Computed values

* hexagonal V₂MoS₆ (space group P6₃/mmc, no. 194): r²SCAN+rVV10 theoretical density 4.07 g/cm³, ΔE vs. competing phases 21 meV per atom, crystal binding energy relative to isolated atoms 4.83 eV atom⁻¹, density of states at the Fermi energy 0.17 per eV per atom
* orthorhombic TiSnSi (space group Cmcm, no. 63): r²SCAN theoretical density 5.67 g/cm³, ΔE vs. competing phases 101 meV per atom, crystal binding energy relative to isolated atoms 4.63 eV atom⁻¹, density of states at the Fermi energy 0.40 per eV per atom
* orthorhombic Ca₃O₂ (space group Cmcm, no. 63): r²SCAN theoretical density 2.50 g/cm³, ΔE vs. competing phases 34 meV per atom, crystal binding energy relative to isolated atoms 4.93 eV atom⁻¹, density of states at the Fermi energy 0.23 per eV per atom
* FeB-type TiSi (space group Pnma): r²SCAN theoretical density 4.28 g/cm³, ΔE vs. competing phases -45 meV per atom, crystal binding energy relative to isolated atoms 5.47 eV atom⁻¹, density of states at the Fermi energy 0.24 per eV per atom; vs observed: density = 4.24 g/cm³ (yeite, FeB type, single crystal, calculated from EBSD cell and empirical formula)
* SbB2O3F3 (space group Cm): r²SCAN+rVV10 theoretical density 4.27 g/cm³, ΔE vs. competing phases 51 meV per atom, crystal binding energy relative to isolated atoms 5.46 eV atom⁻¹
* tetragonal ScRh₃Ge (space group P4/nmm, no. 129): r²SCAN theoretical density 9.02 g/cm³, crystal binding energy relative to isolated atoms 5.41 eV atom⁻¹, density of states at the Fermi energy 0.965 per eV per atom
* BaGe2 (space group P4332): r²SCAN theoretical density 5.60 g/cm³, ΔE vs. competing phases 50 meV per atom, crystal binding energy relative to isolated atoms 3.85 eV atom⁻¹; vs observed: BaGe2 (orthorhombic BaSi2 type, Pnma): density = 5.14 g/cm³
* triclinic Mg₂Zn₂SiN₄ (space group P-1, no. 2): r²SCAN+rVV10 theoretical density 4.38 g/cm³, ΔE vs. competing phases 17 meV per atom, crystal binding energy relative to isolated atoms 4.28 eV atom⁻¹
* monoclinic SrCuC (space group P2₁/c, no. 14): r²SCAN theoretical density 4.51 g/cm³, ΔE vs. competing phases 8 meV per atom, crystal binding energy relative to isolated atoms 4.55 eV atom⁻¹, density of states at the Fermi energy 0.18 per eV per atom
* cubic SrRhAl (space group P2₁3, no. 198): r²SCAN theoretical density 4.94 g/cm³, ΔE vs. competing phases 214 meV per atom, crystal binding energy relative to isolated atoms 4.17 eV atom⁻¹, density of states at the Fermi energy 0.48 per eV per atom
* monoclinic CuPdTe₃ (space group P2₁/m, no. 11): r²SCAN+rVV10 theoretical density 7.48 g/cm³, ΔE vs. competing phases 29 meV per atom, crystal binding energy relative to isolated atoms 3.43 eV atom⁻¹, density of states at the Fermi energy 0.41 per eV per atom
* vanadium dioxide(M): r²SCAN+U theoretical density 4.64 g/cm³, ΔE vs. competing phases 9 meV per atom; vs observed: density = 4.65 g/cm³
* YNiHfN3 (space group Imm2): r²SCAN theoretical density 8.93 g/cm³, crystal binding energy relative to isolated atoms 6.27 eV atom⁻¹, density of states at the Fermi energy 0.017 per eV per atom
* tetragonal B₂SeS₂ (space group I-42d, no. 122): r²SCAN+rVV10 theoretical density 2.85 g/cm³, ΔE vs. competing phases -5 meV per atom, crystal binding energy relative to isolated atoms 4.69 eV atom⁻¹
* AgInPo2 (space group I-42d): r²SCAN+rVV10 theoretical density 7.26 g/cm³, ΔE vs. competing phases 42 meV per atom, crystal binding energy relative to isolated atoms 2.81 eV atom⁻¹, density of states at the Fermi energy 0.00 per eV per atom
* orthorhombic Sr₃AlWN₅ (space group Cmcm, no. 63): r²SCAN theoretical density 4.84 g/cm³, ΔE vs. competing phases 321 meV per atom, crystal binding energy relative to isolated atoms 5.04 eV atom⁻¹
* orthorhombic HgSnSe (space group Cmme, no. 67): r²SCAN+rVV10 theoretical density 8.30 g/cm³, ΔE vs. competing phases 43 meV per atom, crystal binding energy relative to isolated atoms 2.58 eV atom⁻¹, density of states at the Fermi energy 0.13 per eV per atom
* triclinic Ta₂NO₇ (space group P-1, no. 2): r²SCAN+rVV10 theoretical density 6.67 g/cm³, ΔE vs. competing phases 64 meV per atom, crystal binding energy relative to isolated atoms 6.34 eV atom⁻¹
* rhombohedral Rb₇Si₂O₇(NO₃) (space group R3, no. 146): r²SCAN theoretical density 3.24 g/cm³, ΔE vs. competing phases 91 meV per atom, crystal binding energy relative to isolated atoms 4.28 eV atom⁻¹
* SrCaSc2O5 (space group P4/mmm): r²SCAN theoretical density 4.00 g/cm³, ΔE vs. competing phases 124 meV per atom, crystal binding energy relative to isolated atoms 6.33 eV atom⁻¹
* rhombohedral HgNi₃XeO₈ (space group R-3m, no. 166): r²SCAN+U theoretical density 5.68 g/cm³, ΔE vs. competing phases 307 meV per atom
* orthorhombic ZrTaN₃ (space group Ibca, no. 73): r²SCAN theoretical density 8.48 g/cm³, ΔE vs. competing phases -16 meV per atom, crystal binding energy relative to isolated atoms 7.14 eV atom⁻¹
* orthorhombic KAlBi (space group Pbcm, no. 57): r²SCAN theoretical density 4.45 g/cm³, ΔE vs. competing phases 65 meV per atom, crystal binding energy relative to isolated atoms 2.54 eV atom⁻¹, density of states at the Fermi energy 0.07 per eV per atom
* tetragonal Sc₃InSe₄ (space group P4/mmm, no. 123): r²SCAN+rVV10 theoretical density 4.61 g/cm³, ΔE vs. competing phases 328 meV per atom, crystal binding energy relative to isolated atoms 4.67 eV atom⁻¹, density of states at the Fermi energy 0.34 per eV per atom